Computed values

r2SCAN+U gives TiVO4 [C2] a mean Ti Bader volume of 6.9 Å3, a mean V Bader volume of 7.0 Å3 and a mean O Bader volume of 13.4 Å3.

r2SCAN predicts that Ir [P42/mnm] has a mean Ir Bader volume of 14.4 Å3.

r2SCAN+rVV10 gives SbAs3 [R-3m] a mean Sb Bader volume of 26.3 Å3 and a mean As Bader volume of 24.0 Å3.

r2SCAN gives BaLaGe2 [Cmcm] a mean Ba Bader volume of 32.7 Å3, a mean La Bader volume of 29.1 Å3 and a mean Ge Bader volume of 30.3 Å3.

r2SCAN+U+rVV10 gives CsErMnCl6 [P312] a mean Cs Bader volume of 39.0 Å3, a mean Er Bader volume of 14.2 Å3, a mean Mn Bader volume of 11.3 Å3 and a mean Cl Bader volume of 33.4 Å3.

r2SCAN predicts that PtGa [Pnma] has a mean Pt Bader volume of 21.1 Å3 and a mean Ga Bader volume of 12.3 Å3.

r2SCAN+rVV10 gives Ba5Bi3Cl [I4/mcm] a mean Ba Bader volume of 32.4 Å3, a mean Bi Bader volume of 62.4 Å3 and a mean Cl Bader volume of 32.6 Å3.

r2SCAN predicts that Na4PdPtH4 [P4/mmm] has a mean Na Bader volume of 9.4 Å3, a mean Pd Bader volume of 27.4 Å3, a mean Pt Bader volume of 28.6 Å3 and a mean H Bader volume of 12.0 Å3.

r2SCAN gives Pb3Zn3PoO6(PO4)2 [P321] a mean Pb Bader volume of 22.6 Å3, a mean Zn Bader volume of 10.2 Å3, a mean P Bader volume of 2.9 Å3, a mean Po Bader volume of 11.6 Å3 and a mean O Bader volume of 14.9 Å3.

r2SCAN predicts that UOsB4 [Cmmm] has a mean U Bader volume of 16.4 Å3, a mean Os Bader volume of 14.6 Å3 and a mean B Bader volume of 7.6 Å3.

r2SCAN+rVV10 predicts that Be2(PO4)(OH)·2H2O [P21/c] has a mean Be Bader volume of 1.4 Å3, a mean H Bader volume of 1.7 Å3, a mean P Bader volume of 2.7 Å3 and a mean O Bader volume of 16.7 Å3.

r2SCAN gives lithium vanadium disulfide [P-3m1] a mean Li Bader volume of 3.5 Å3, a mean V Bader volume of 9.5 Å3 and a mean S Bader volume of 25.0 Å3.